{"formula": "CsCaI3", "sg": "R-3c", "xc": "PET-OMat-S (machine-learned potential)", "remark": "without LO-TO splitting", "highest Γ-point phonon frequency [cm-1]": 173}
{"formula": "CaGa2SiN4", "sg": "I-42m", "case": "(100) surface, 4.9 Å film", "xc": "r2SCAN", "ionization potential (IP) [eV]": 4.99}
{"formula": "Sr2InGa3O8", "sg": "R-3m", "xc": "MACE-MPA-0 (machine-learned potential)", "volume per atom [Å³/atom]": 13.7}
{"formula": "VPt4S3Se7", "sg": "Cm", "case": "nanosheet, layer count 1", "xc": "rVV10", "cleavage energy [J/m^2]": 0.49}
{"formula": "KGeTe3", "sg": "P-1", "case": "(001) surface, 19.6 Å film", "xc": "HSEsol+SOC", "ionization potential (IP) [eV]": 3.81}
{"formula": "LaYInGa", "sg": "F-43m", "xc": "MACE-MPA-0 (machine-learned potential)", "remark": "without LO-TO splitting", "highest Γ-point phonon frequency [cm-1]": 124}
{"formula": "BaI4", "sg": "P-1", "xc": "HSE06", "volume per atom [Å³/atom]": 49.6}
{"formula": "211 MAX phase Ta2AlC(10-10) slab", "case": "film 10.6 angstroms in thickness", "xc": "r2SCAN", "DOS near EF (about ±0.2 eV) [states/eV per atom]": 0.426}
{"formula": "Fe5PtPd2Ni2", "sg": "P4mm", "xc": "PBEsol", "enthalpy of formation [eV/atom]": -0.04}
{"formula": "SrAuAg(110) slab", "sg": "Pnma", "case": "film 7.9 angstroms in thickness", "xc": "r2SCAN", "DOS near EF (about ±0.2 eV) [states/eV per atom]": 0.410}
{"formula": "BaMnP2S8(11-20) slab", "sg": "P-3", "case": "film 8.7 angstroms in thickness", "xc": "HSE06", "remark": "doubtful: it includes the strain energy of another functional's geometry", "surface formation energy [J/m^2]": 0.32}
{"formula": "Mg2AgGeTe4", "sg": "I-42m", "case": "substitutional Ga on the Ge site, sublattice concentration 1/5", "xc": "HSE06", "DOS near EF (about ±0.4 eV) [states/eV per atom]": 0.243}